PBEsol run on LiInF3, (001) film, about 13 Å thick (on the ordered crystal's own axes), with Al for the outermost In finished: average DOS within approximately ±0.2 eV of the Fermi level = 0.365 states/eV per atom
r²SCAN run on CuNi3Sn2Sb(0 1 0) (Cm), 8.0 Å film finished: average DOS within approximately ±0.2 eV of the Fermi level = 0.614 states/eV per atom
PBEsol run on Y2Fe2CSn2(0 1 0) (C2/m), 8.1 Å film finished: average DOS within approximately ±0.2 eV of the Fermi level = 0.805 states/eV per atom, spin polarization near the Fermi level = -13.08 %, largest atomic spin magnetic moment = 1.373 μ_B
PBEsol run on RhPt3 (R-3m), (11-20) surface, 5.5 Å film finished: average DOS within approximately ±0.2 eV of the Fermi level = 1.819 states/eV per atom